Computed values

W3S4Se2 [Cm]; r2SCAN+D3(BJ)-ATM; formation energy per atom -0.87 eV atom⁻¹
Li4PCl [#166]; LAK (remark: doubtful: it includes the strain energy of another functional's geometry); formation energy per atom -1.12 eV atom⁻¹
WMoTe4 [#164], neutral Te vacancy (site 3 of 4), 36-atom supercell; rev-vdW-DF2; average outward movement of the atoms coordinating the defect site -0.236 Å; largest atomic shift in the host crystal 0.271 Å
KFe2As2 [I4/mmm]; PBE; magnetization M 0.31 μB per atom
InGaSeTe [#156], atomically thin sheet, 2L; LDA (remark: doubtful); E_vac − E_CBM 5.10 eV
CdGeN2 [#156], substitutional C on the N site (next to 1 Ge), 5.56% C-doped; PBE; N(E) within ~0.4 eV of E_F 0.163 states/eV per atom
Sn3SSe2 (10-10) [#164], 10.8 Å thick film; LAK (remark: doubtful: it includes the strain energy of another functional's geometry); γ_surf 0.04 J/m2
TaW2ZrSeS7 [#6]; r2SCAN+D3(BJ); N(E) within ~0.4 eV of E_F 0.405 states/eV per atom; mixing enthalpy with respect to Pmm2 TaW2ZrS8 and Pmm2 TaW2ZrSe8 6.869 meV atom⁻¹
CoCuSi2 (010) [#26], 16.9 Å thick film; PBEsol; vacuum work function 4.07 eV
SrCuMnAs2 (100) [#119], 4.0 Å thick film; PBEsol; mean nearest-neighbour (NN) spacing 2.489 Å; distance between the top and bottom atomic planes of the slab 5.171 Å; shortest interatomic distance 2.302 Å
Ta2NbN3 [#174], neutral Nb vacancy, 36-atom supercell, elemental reference states; PET-OMat-S (machine-learned potential); formation energy 2.90 eV
Ag2Se [#19], substitutional Bi on the Se site, 1 out of 8; PBE; average of the 6 shortest interatomic distances from the doping site 3.019 Å; change in cell volume per atom 5.197 %